DFT results

compound, symmetry, system, theory, remark, result
amorphous In-Ga-Zn oxide (In:Ga:Zn = 2:2:1), -, "O atom (bonded to 1 In and 2 Ga at 1.84 to 2.12 Å) (the lower in coupling of 2 such), defect-free, quenched sample 4", r2SCAN with semicore states, such values missed their lab check; a learned potential made the glass, ¹⁷O quadrupole coupling C_Q (eQV_zz/h) 5.59 MHz
the gas-phase reaction Zr(MeCp)(OEt)3 → Zr(MeCp)(OEt)2 + OEt, -, -, a collision-limit estimate on CCSD(T)//PBE0-D3(BJ), not checked against measurements, upper-limit estimate of log10(k_∞ / s⁻¹) at T = 200 °C -29.5; upper-limit estimate of log10(k_∞ / s⁻¹) at T = 300 °C -20.8; upper-limit estimate of log10(k_∞ / s⁻¹) at T = 400 °C -14.6
ZnGaInO4, "P2/m, No. 10", "missing Ga atom, no cation disorder, net spin moment per supercell 1 μB in charge state -2 and 0 μB in charge state -3", DD-r2SCAN + one-dimensional multiphonon theory with HSE06 coupling, "one charge is never the lowest (negative U); the same atoms are lower as another defect; the carrier changes its orbital on the way; other routes probably dominate; such values missed their lab check badly, and real capture can be far faster", "direct multiphonon electron capture cross-section at 300 K, charge state -2 2.4e-20 cm²"
H-passivated Si(100)-2×1 with each dimer atom bonded to one H, -, "reaction Ru(tmm)(CO)3 → Ru(tmm)(CO)2* + CO (Ru(tmm)(CO)3 = tricarbonyl(trimethylenemethane)ruthenium) at a full inhibitor layer of butylphosphonic acid (bound by BuPO3H2 + H* → PC4H10O3* + H2; 5.1 per nm²), slab cell with a surface area of 1.18 nm²", optB88-vdW//r2SCAN+rVV10, "not checked against measurements; a surface atom is drawn up, over an unknown barrier; from a constrained structure, not a true saddle; its electronic state is in doubt; other bonds change too", "transition-state energy relative to the separated reactants 4.62 eV; activation barrier from the adsorbed state 5.23 eV; shift of the transition-state energy by the inhibitor, inhibited less uninhibited surface, each at its best site 3.55 eV"
AlI on Al-terminated Al3Ta(110), -, -, rev-vdW-DF2, "the surface itself rearranges; some starts fell apart, so it may be short-lived", ΔZPE of adsorption 0.04 eV; adsorption-induced work function change at a coverage of one adsorbate per 1.4 nm² 0.17 eV; ω_max of the adsorbate (harmonic) 349 cm⁻¹
the gas-phase ion-pair formation e⁻ + CF3CH2CH3 → CF3CH2CH2⁺ + H⁻ + e⁻, -, "parent molecule: 1,1,1-trifluoropropane", PBE0-D3(BJ)//ωB97X-D3(BJ), not checked against measurements, reaction threshold energy from thermochemistry at 0 K 12.42 eV
the gas-phase dissociative ionization e⁻ + SiHMe(OEt) → SiHMe⁺ + OEt + 2 e⁻, -, -, PBE0-D3(BJ)//ωB97X-D3(BJ), not checked against measurements; a structure keeps a stray imaginary mode, reaction threshold energy from thermochemistry at 0 K 11.89 eV
gas-phase negative ion formation via e⁻ + BHCl2 → BCl2⁻ + H, -, -, PBE0-D3(BJ)//ωB97X-D3(BJ), not checked against measurements, reaction threshold energy from thermochemistry at 0 K 3.11 eV
amorphous SiBCN with 8% H (modelled as Si28B24N54C8H10), -, "reaction Si-N + H2O → Si-OH + H-N of one molecule with one Si-N bond, at one 1.86 Å bond picked for a low transition state, with the attacked Si bonded to 3 N and 1 C, and the leaving N to 3 Si at angles of 107° and 119° to the bond", PBE0-D3(BJ) on r2SCAN+rVV10 geometries, not checked against measurements; the glass is a bond-switching model; this glass's gap and easiest reactions may be those of defects, initial-state energy (molecule next to the bond) referenced to the free gas and the bare glass -0.82 eV
gaseous V(SH)4⁺, -, "singlet, cation of: tetrakis(sulfanyl)vanadium", ωB97X-D3(BJ), -, zero-point vibrational energy (ZPVE) 1.043 eV
amorphous In-Ga-Zn oxide (In:Ga:Zn = 2:1:2), -, "O atom (bonded to 1 In, 1 Ga and 1 Zn at 1.80 to 2.08 Å), defect-free, quenched sample 2", r2SCAN, such values missed their lab check; a learned potential made the glass, ¹⁷O quadrupole coupling C_Q (eQV_zz/h) -5.47 MHz; η (EFG) 0.75
β-Si3N4(0001) with 6.0 NH2 and 6.0 NH per nm², -, "band of the wag of NH2 bonded to Hf and Si (one mode per cell) at the reacting site after the step N-H* + Hf(NMe2)4 → N-Hf(NMe2)3* + HNMe2, 1.5 nm² cell", PBEsol, "not checked against measurements; the product may have lower forms; rough, from few k-points", in-plane IR intensity per cell (x + y) 200 km/mol